We ran HSEsol on a (110) thin film of iridium cobalt germanide Ir2CoGe4 (with a thickness of about 10 Å, orientation given in the ordered crystal's own axes) and found that its density of electronic states g(E) within roughly 0.2 eV on either side of the Fermi level is 0.383 states/eV per atom.

We ran TASK on the (101) surface plane of Ba-La compound BaLa4 (space group No. 139) (7.3 Å thin film) and found that its density of electronic states g(E) within roughly 0.2 eV on either side of the Fermi level is 1.378 states/eV per atom.

We ran DFT-PBEsol on the (110) surface plane of Sc-Zr-Zn compound ScZrZn2 (space group No. 225) (4.7 Å thin film) (remark: doubtful) and found that its density of electronic states g(E) within roughly 0.2 eV on either side of the Fermi level is 1.468 states/eV per atom.

We ran LDA (VWN) on the vanadium molybdenum phosphide VMoP2 (space group No. 164) and found that its density of electronic states g(E) within roughly 0.2 eV on either side of the Fermi level is 0.469 states/eV per atom and its average electron speed at the Fermi level is 3.730 10⁵ m/s.

We ran DFT-r2SCAN on the Mo-Cr-Rh compound MoCr3Rh4 (space group No. 139) (remark: not the ground state; doubtful) and found that its density of electronic states g(E) within roughly 0.2 eV on either side of the Fermi level is 0.895 states/eV per atom, its spin polarisation in the vicinity of the Fermi level is 5.77 % and its largest atomic spin magnetic moment is 2.523 μ_B.

When the (010) surface of Ta2MoN3 (space group Pmc21) (8.9 Å film) is calculated with DFT-PBEsol, the density of electronic states g(E) within roughly 0.2 eV on either side of the Fermi level is 0.566 states/eV per atom.

When the (101) surface of NbV4Mn5 (space group P4/mmm) (8.5 Å film) is calculated with HSEsol, the density of electronic states g(E) within roughly 0.2 eV on either side of the Fermi level is 0.415 states/eV per atom.

We ran MS-B86bl on the (001) surface of TaW3Mo8 (space group Immm) (14.2 Å film) and found that its density of electronic states g(E) within roughly 0.2 eV on either side of the Fermi level is 0.722 states/eV per atom.

We ran DFT-HSE06 on the (11-20) surface plane of zirconium aluminum oxide Zr6AlO (space group No. 148) (12.5 Å thin film) and found that its density of electronic states g(E) within roughly 0.2 eV on either side of the Fermi level is 0.732 states/eV per atom.

We ran DFT-PBEsol on the (100) surface of SrGaN (space group P4/nmm) (7.5 Å film) and found that its density of electronic states g(E) within roughly 0.2 eV on either side of the Fermi level is 0.299 states/eV per atom.

We ran DFT-r2SCAN on the (10-10) surface of Zr2V3Ru (space group P63/mmc) (9.0 Å film) and found that its density of electronic states g(E) within roughly 0.2 eV on either side of the Fermi level is 1.184 states/eV per atom.

When a 2D sheet of titanium molybdenum rhenium sulfide TiMoReS6 (space group No. 8) (2-layer slab) is calculated with DFT (LDA), the density of electronic states g(E) within roughly 0.2 eV on either side of the Fermi level is 0.219 states/eV per atom.

When the (110) surface plane of Ti-Ru-Ni-Al compound Ti2Ru3Ni2Al3 (space group No. 99) (8.5 Å thin film) is calculated with HISS, the density of electronic states g(E) within roughly 0.2 eV on either side of the Fermi level is 0.296 states/eV per atom.

When the (100) surface of W3CrB4 (space group Imm2) (4.6 Å film) is calculated with DFT-HSE06, the density of electronic states g(E) within roughly 0.2 eV on either side of the Fermi level is 0.325 states/eV per atom, the spin polarisation in the vicinity of the Fermi level is -12.39 % and the largest atomic spin magnetic moment is 3.159 μ_B.

We ran DFT-PBEsol on In2GeSTe2 (space group No. 156) and found that its density of electronic states g(E) within roughly 0.2 eV on either side of the Fermi level is 0.444 states/eV per atom, its Hill-averaged shear modulus GH is 15.16 GPa, its aggregate Young's modulus Y (VRH) is 41.38 GPa, its C11 is 80.22 GPa, its C12 is 37.77 GPa and its C13 is 42.10 GPa.

We ran rev-vdW-DF2 on a (10-10) thin film of hafnium rhodium arsenide HfRhAs (ca. 11 Å thick, in the ordered crystal's own setting, outermost Hf sites occupied by Zr) and found that its density of electronic states g(E) within roughly 0.2 eV on either side of the Fermi level is 0.579 states/eV per atom.